Sn$_{2}$Si$_{5}$C in Cmm2, orthorhombic by hybrid DFT (HSE06) (remark: doubtful: it includes the strain energy of another functional's geometry) => formation energy 0.4 eV/atom
ordered PbGeS$_{0.5}$Te$_{1.5}$ in R3m, rhombohedral by MACE-MPA-0 (machine-learned potential) => formation energy -0.3 eV/atom
W3TiV2C6 in P3m1 by DFT (r2SCAN) => formation energy -0.3 eV/atom
ordered BeSiP$_{1.5}$Sb$_{0.5}$ in C2, monoclinic by DFT (r2SCAN) => formation energy -0.3 eV/atom
MgVGe in P4/nmm, tetragonal by DFT (PBEsol) => formation energy -0.3 eV/atom
AgZn2InO4 in I-42m by r2SCAN+rVV10 => formation energy -1.3 eV/atom
AgBeAs in P6$_{3}$/mmc, hexagonal by hybrid DFT (HSE06) (remark: doubtful: it includes the strain energy of another functional's geometry) => formation energy 0.0 eV/atom
ordered CaAl$_{2}$Se$_{1.5}$S$_{2.5}$ in P1, triclinic by TPSS (remark: doubtful: it includes the strain energy of another functional's geometry) => formation energy -1.4 eV/atom